Calculated properties

Compound, Symmetry, Theory, Incompressibility [GPa]
BCoNb, "Pmmn, #59", r2SCAN, 262